With optB88-vdW, we obtain for CN2Nb2Ta (space group P3m1, #156) a density of states within about 0.4 eV of the Fermi level of 0.319 states/eV per atom.
With HSE06, we obtain for a silver dopant on a rhodium site in Ir-Rh compound Ir4Rh (space group C2/m, #12) (sublattice concentration 1/6) a density of states within about 0.4 eV of the Fermi level of 0.761 states/eV per atom.
With r²SCAN, we obtain for neutral lanthanum on the barium site in barium lanthanum zirconium oxide (Ba2LaZrO6) (space group C2/m, #12) (30-atom supercell) a density of states within about 0.4 eV of the Fermi level of 0.846 states/eV per atom.
With r²SCAN, we obtain for a lithium dopant on a manganese site in Mn-Fe-Pt-Ni compound MnFePt3Ni3 (space group P-4m2, #115) (sublattice concentration 1/4) a density of states within about 0.4 eV of the Fermi level of 0.504 states/eV per atom, a spin polarisation near the Fermi level of -32.37 %, a net spin moment of the cell of 37.99 μB and a largest spin moment on one atom of 3.986 μB.
With PBEsol, we obtain for a neutral platinum monovacancy (site 3 of 4) in Y-Sc-Pt compound YSc2Pt9 (space group P4/mmm, #123) (24-atom supercell) a density of states within about 0.4 eV of the Fermi level of 0.646 states/eV per atom.
Calculations on a silver dopant on a nickel site (site 1 of 2) in Co-Ni-Al compound CoNi3Al4 (space group Pmmm, #47) (8.33% Ag-doped) with PBEsol yield a density of states within about 0.4 eV of the Fermi level of 0.487 states/eV per atom, a spin polarisation near the Fermi level of 0.07 %, a net spin moment of the cell of 0.665 μB and a largest spin moment on one atom of 0.170 μB.
With PBEsol, we obtain for a phosphorus dopant on a nitrogen site in Hf6NO (space group P-31c, #163) (sublattice concentration 1/4) a density of states within about 0.4 eV of the Fermi level of 0.571 states/eV per atom.
Calculations on Y substituting for Sc (next to 2 Hf and 10 Sc) in Sc7Hf2 (space group P-31m) (4.76% Y) with PBEsol yield a density of states within about 0.4 eV of the Fermi level of 1.528 states/eV per atom.
Calculations on FeNi2 (space group P-62m) with HISS (remark: doubtful: the cell isn't fully relaxed) yield a density of states within about 0.4 eV of the Fermi level of 0.253 states/eV per atom, a spin polarisation near the Fermi level of -11.61 % and a largest spin moment on one atom of 3.452 μB.
Calculations on neutral gallium on the gold site in Sr-Au-Zn-Ga compound SrAu2ZnGa (space group I-4m2, #119) (25-atom supercell) with PBEsol yield a density of states within about 0.4 eV of the Fermi level of 0.453 states/eV per atom.
With PBEsol, we obtain for a neutral arsenic monovacancy (site 1 of 2) in ordered NbAs0.375P0.625 (space group Cmm2, #35) (32-atom supercell) a density of states within about 0.4 eV of the Fermi level of 0.381 states/eV per atom.
With PBEsol, we obtain for a nickel dopant on a cobalt site in a sheet of cobalt oxide (CoO2) (sublattice concentration 1/12) a density of states within about 0.4 eV of the Fermi level of 0.737 states/eV per atom, a spin polarisation near the Fermi level of -61.14 %, a net spin moment of the cell of 10.98 μB and a largest spin moment on one atom of 0.754 μB.
With PBEsol, we obtain for Zr3AlN (space group Cmcm) a density of states within about 0.4 eV of the Fermi level of 0.619 states/eV per atom.
Calculations on neutral silicon on the cobalt site (site 2 of 2) in ruthenium cobalt silicide (RuCo3Si8) (space group Fmmm, #69) (24-atom supercell) with r2SCAN+rVV10 yield a density of states within about 0.4 eV of the Fermi level of 0.289 states/eV per atom.
Calculations on a nickel dopant on a copper site in Sr-Pt-Cu-Al compound Sr2Pt4CuAl3 (space group P-4m2, #115) (sublattice concentration 1/4) with PBEsol yield a density of states within about 0.4 eV of the Fermi level of 0.485 states/eV per atom.
Calculations on an aluminum dopant on a molybdenum site in A15 Mo3Si (space group Pm-3n, #223) (sublattice concentration 1/24) with HSE06 yield a density of states within about 0.4 eV of the Fermi level of 0.381 states/eV per atom.
With LDA, we obtain for the Ag-Ga-Al compound Ag3Ga2Al6 (space group R-3m, #166) (remark: doubtful) a density of states within about 0.4 eV of the Fermi level of 0.337 states/eV per atom.
With mBEEF, we obtain for a sodium dopant on a strontium site (next to 12 Al and 4 Sr) in ordered Sr0.75Ca0.25Al2 (space group P3m1, #156) (sublattice concentration 1/9) (remark: doubtful: the cell isn't fully relaxed) a density of states within about 0.4 eV of the Fermi level of 0.441 states/eV per atom.
Calculations on the Ni-Au-Ga compound NiAu2Ga2 (space group P3m1, #156) with vdW-DF-cx yield a density of states within about 0.4 eV of the Fermi level of 0.413 states/eV per atom.
Calculations on a tin dopant on a silicon site (next to 6 Pt and 3 Ti) in titanium platinum silicide (Ti3Pt4Si4) (space group C2/m, #12) (sublattice concentration 1/12) with HSE06 yield a density of states within about 0.4 eV of the Fermi level of 0.276 states/eV per atom.
Calculations on a neutral antimony monovacancy in titanium cobalt antimonide (Ti6CoSb2) (space group P-62m, #189) (27-atom supercell) with MS1 yield a density of states within about 0.4 eV of the Fermi level of 1.116 states/eV per atom.
Calculations on neutral tantalum on the vanadium site (site 2 of 2) in vanadium hafnium tantalum carbide (VHfTaC3) (space group P3m1, #156) (48-atom supercell) with TM yield a density of states within about 0.4 eV of the Fermi level of 0.337 states/eV per atom.
With SG4, we obtain for rock-salt GaTe (space group Fm-3m, #225) (remark: doubtful) a density of states within about 0.4 eV of the Fermi level of 0.465 states/eV per atom.
Calculations on Ba2LaO3RuS3 (space group Fmm2, #42) with PBEsol yield a density of states within about 0.4 eV of the Fermi level of 0.444 states/eV per atom, a spin polarisation near the Fermi level of 19.48 % and a largest spin moment on one atom of 0.988 μB.